Calculated properties

With DFT (LDA), we obtain for SrBi2S4 (R-3m) an enthalpy of formation of -1.11 eV per atom.
With PET-OMat-S (machine-learned potential), we obtain for rhombohedral Pd7Ta6 (R-3m) an enthalpy of formation of -0.19 eV per atom.
Calculations on BaAl2NbO6 (I-42m) with MACE-MPA-0 (machine-learned potential) yield an enthalpy of formation of -2.68 eV per atom.
Calculations on monoclinic La2N4NbO2Ta (Pm) with DFT-PBEsol yield an enthalpy of formation of -2.02 eV per atom.
Calculations on tetragonal Mo7Zr (P4/mmm) with PET-MAD-S 1.6 (machine-learned potential) yield an enthalpy of formation of -0.01 eV per atom.
Calculations on AlFeNi2C (P4/mmm) with RPA@PBEsol (remark: doubtful: it includes the strain energy of another functional's geometry) yield an enthalpy of formation of -0.14 eV per atom.
With r²SCAN+rVV10, we obtain for tetragonal Au5Co (P4/mmm) an enthalpy of formation of 0.06 eV per atom.
With SevenNet-0 (machine-learned potential), we obtain for Sn3V3C4Ge2 (Pmm2) an enthalpy of formation of 0.41 eV per atom.
Calculations on tetragonal CuMnRbTe2 (I-4m2) with WC (remark: doubtful: it includes the strain energy of another functional's geometry) yield an enthalpy of formation of -0.38 eV per atom.
With MACE-MPA-0 (machine-learned potential), we obtain for hexagonal Al3Co2Hf3Rh (P-62m) an enthalpy of formation of -0.66 eV per atom.
With MACE-MPA-0 (machine-learned potential), we obtain for monoclinic Ba2BiO2SbTe3 (Cm) an enthalpy of formation of -1.46 eV per atom.
Calculations on L21 InPd2Zr with SevenNet-l3i5 (machine-learned potential) yield an enthalpy of formation of -0.70 eV per atom.
With DFT (r2SCAN), we obtain for trigonal Ni12Si7Ti2 (P-3) an enthalpy of formation of -0.58 eV per atom.
With DFT (r2SCAN), we obtain for orthorhombic FeHf2Si (Cmcm) (remark: doubtful: it includes the strain energy of another functional's geometry) an enthalpy of formation of -0.50 eV per atom.
Calculations on tetragonal AgWZr2 (P4/mmm) with DFT (LDA) yield an enthalpy of formation of -0.04 eV per atom.
With r²SCAN+rVV10, we obtain for monoclinic Br8HfSn2 (C2/m) (remark: doubtful: it includes the strain energy of another functional's geometry) an enthalpy of formation of -1.36 eV per atom.
Calculations on rhombohedral Al2BaO6Pb (R-3) with DFT-PBEsol yield an enthalpy of formation of -2.38 eV per atom.
Calculations on rhombohedral H2HfSe (R3m) with vdW-DF2 yield an enthalpy of formation of -0.70 eV per atom.
Calculations on monoclinic AsGa4In3P6 (Cm) with LAK (remark: doubtful: it includes the strain energy of another functional's geometry) yield an enthalpy of formation of -0.49 eV per atom.
With DFT (r2SCAN), we obtain for tetragonal CuRuSi2 (P4/mmm) an enthalpy of formation of -0.09 eV per atom.
With DFT-PBEsol, we obtain for tetragonal In5Pd (P4/mmm) an enthalpy of formation of -0.17 eV per atom.
Calculations on cubic NiZr3 (Pm-3n) with hybrid DFT (HSE06) (remark: doubtful: it includes the strain energy of another functional's geometry) yield an enthalpy of formation of 0.01 eV per atom.
Calculations on tetragonal GeNiPt5Si2 (I-4m2) with BEEF-vdW yield an enthalpy of formation of -0.52 eV per atom.
Calculations on orthorhombic AgNiY (Pmma) with hybrid DFT (HSE06) (remark: doubtful: it includes the strain energy of another functional's geometry) yield an enthalpy of formation of -0.30 eV per atom.
Calculations on monoclinic Ba2O6PbW (C2/m) with LAK (remark: doubtful: it includes the strain energy of another functional's geometry) yield an enthalpy of formation of -2.64 eV per atom.
With RPA@r²SCAN, we obtain for hexagonal Cu6GaZn (P-6m2) an enthalpy of formation of -0.10 eV per atom.
With hybrid DFT (HSE06), we obtain for VWRh10 (Imm2) (remark: doubtful: it includes the strain energy of another functional's geometry) an enthalpy of formation of -0.25 eV per atom.
With DFT (r2SCAN), we obtain for Cd3Hg3S2Te4 (P3m1) an enthalpy of formation of -0.37 eV per atom.
With GAM, we obtain for tetragonal CaNO2Ta (I4/mcm) an enthalpy of formation of -1.86 eV per atom.
With MACE-MPA-0 (machine-learned potential), we obtain for monoclinic CaO6Sr5 (C2/m) an enthalpy of formation of -2.88 eV per atom.
Calculations on tetragonal Al4Cu3GeLa2 (P-4m2) with mBEEF (remark: doubtful: it includes the strain energy of another functional's geometry) yield an enthalpy of formation of -0.50 eV per atom.
With PET-MAD-S 1.6 (machine-learned potential), we obtain for monoclinic C2HfTa (C2/m) an enthalpy of formation of -0.95 eV per atom.